With r2SCAN+rVV10 with HSE06 band edges, we obtain for a film of orthorhombic Sc2S3(001) on triclinic In4Sn3O12(001) a hole barrier from Sc2S3 into In4Sn3O12 of 2.82 eV and an electron barrier from In4Sn3O12 into Sc2S3 of 1.97 eV.
Calculations on a film of tetragonal WO3(001) on monoclinic HfZrO4(001) [ferroelectric hafnia (100)] with r2SCAN+rVV10 with HSE06 band edges yield a hole barrier from WO3 into HfZrO4 of -1.34 eV and an electron barrier from HfZrO4 into WO3 of -5.39 eV.
With r2SCAN+rVV10 with HSE06 band edges, we obtain for a film of orthorhombic BaMgF4(010) on cubic BaSnO3(110), lattice match 2 a hole barrier from BaMgF4 into BaSnO3 of -2.55 eV and an electron barrier from BaSnO3 into BaMgF4 of 4.33 eV.
Calculations on a film of hexagonal BeO(10-10) on cubic MgSe(100) with r2SCAN+rVV10 with HSE06 band edges yield a hole barrier from BeO into MgSe of -3.45 eV and an electron barrier from MgSe into BeO of 3.60 eV.
With r2SCAN+rVV10 with HSE06 band edges, we obtain for a film of t-ZrO2(100) on monoclinic ZrS3(001), lattice match 2 a hole barrier from ZrO2 into ZrS3 of -0.0163 eV and an electron barrier from ZrS3 into ZrO2 of 3.71 eV.
Calculations on a film of β-ZrMo2O8(001) on tetragonal BaTiO3(110) with r2SCAN+rVV10 with HSE06 band edges yield a hole barrier from ZrMo2O8 into BaTiO3 of -1.28 eV and an electron barrier from BaTiO3 into ZrMo2O8 of -0.237 eV.
With r2SCAN+rVV10 with HSE06 band edges, we obtain for a film of cubic ZnSe(110) on tetragonal CuAlS2(101) a hole barrier from ZnSe into CuAlS2 of -0.270 eV and an electron barrier from CuAlS2 into ZnSe of -1.06 eV.
Calculations on a film of monoclinic MnPS3(001) on 4H SiC(0001)A with r2SCAN+rVV10 with HSE06 band edges yield a hole barrier from MnPS3 into SiC of 0.100 eV and an electron barrier from SiC into MnPS3 of -0.0541 eV.
Calculations on a film of hexagonal YCuO2(10-10) on monoclinic As2Te3(100) with r2SCAN+rVV10 with HSE06 band edges yield a hole barrier from YCuO2 into As2Te3 of -0.942 eV and an electron barrier from As2Te3 into YCuO2 of 2.32 eV.
Calculations on a film of hexagonal ZnO(10-10) on tetragonal SnO2(110) with r2SCAN+rVV10 with HSE06 band edges yield a hole barrier from ZnO into SnO2 of 0.748 eV and an electron barrier from SnO2 into ZnO of 0.417 eV. Experiment gives the interface of ZnO with SnO2 a valence band offset of 0 eV (in size).
With r2SCAN+rVV10 with HSE06 band edges, we obtain for a film of rhombohedral ZnCO3(10-14) on tetragonal K2PtCl4(001) a hole barrier from ZnCO3 into K2PtCl4 of -3.89 eV and an electron barrier from K2PtCl4 into ZnCO3 of -1.12 eV.
Calculations on I4/mmm KAgO(101) on P63/mmc MoS2(0001) with r2SCAN+rVV10 with HSE06 band edges yield a hole barrier from KAgO into MoS2 of 0.456 eV and an electron barrier from MoS2 into KAgO of 1.97 eV.
Calculations on a film of cubic NaCl(100) on 1:2 ordered perovskite Ba3MgNb2O9(01-11) with r2SCAN+rVV10 with HSE06 band edges yield a hole barrier from NaCl into Ba3MgNb2O9 of 0.00875 eV and an electron barrier from Ba3MgNb2O9 into NaCl of 2.44 eV.
Calculations on a film of orthorhombic MoO3(100) on orthorhombic YCuS2(100), lattice match 2 with r2SCAN+rVV10 with HSE06 band edges yield a hole barrier from MoO3 into YCuS2 of -2.46 eV and an electron barrier from YCuS2 into MoO3 of -1.91 eV.
Calculations on a film of cubic Ag2O(110) on tetragonal CuGaSe2(110) with r2SCAN+rVV10 with HSE06 band edges yield a hole barrier from Ag2O into CuGaSe2 of -0.187 eV and an electron barrier from CuGaSe2 into Ag2O of -0.520 eV.
Calculations on Fm-3m NaBr(100) on P4/nmm BaZrN2(001) with r2SCAN+rVV10 with HSE06 band edges yield a hole barrier from NaBr into BaZrN2 of -2.38 eV and an electron barrier from BaZrN2 into NaBr of 0.978 eV.
Calculations on a film of tetragonal AgTaF6(001) on monoclinic BiVO4(010) with r2SCAN+rVV10 with HSE06 band edges yield a hole barrier from AgTaF6 into BiVO4 of -0.802 eV and an electron barrier from BiVO4 into AgTaF6 of 1.26 eV.
With r2SCAN+rVV10 with HSE06 band edges, we obtain for Fm-3m SrS(100) on F-43m CdSe(110), fit 2 a hole barrier from SrS into CdSe of -0.910 eV and an electron barrier from CdSe into SrS of 1.12 eV.
With r2SCAN+rVV10 with HSE06 band edges, we obtain for F-43m CdSe(110) on Aea2 Si2CN4(100) a hole barrier from CdSe into Si2CN4 of 1.76 eV and an electron barrier from Si2CN4 into CdSe of -2.62 eV.
Calculations on a film of cubic NbRuSb(110) on cubic GeTe(110) with r2SCAN+rVV10 with HSE06 band edges yield a hole barrier from NbRuSb into GeTe of -0.424 eV and an electron barrier from GeTe into NbRuSb of 0.287 eV.
With r2SCAN+rVV10 with HSE06 band edges, we obtain for a film of trigonal HfS2(0001) on tetragonal CuGaS2(101) a hole barrier from HfS2 into CuGaS2 of -1.03 eV and an electron barrier from CuGaS2 into HfS2 of -1.37 eV.
Calculations on a film of tetragonal MgF2(100) on tetragonal LaOF(001) with r2SCAN+rVV10 with HSE06 band edges yield a hole barrier from MgF2 into LaOF of -2.96 eV and an electron barrier from LaOF into MgF2 of 0.280 eV.
With r2SCAN+rVV10 with HSE06 band edges, we obtain for a film of tetragonal ZnP2(001) on hexagonal ZnO(10-10) a hole barrier from ZnP2 into ZnO of 1.70 eV and an electron barrier from ZnO into ZnP2 of 1.30 eV.
Calculations on a film of post-perovskite CaPtO3(011) on tetragonal CuGaS2(110), lattice match 2 with r2SCAN+rVV10 with HSE06 band edges yield a hole barrier from CaPtO3 into CuGaS2 of -0.510 eV and an electron barrier from CuGaS2 into CaPtO3 of 0.415 eV.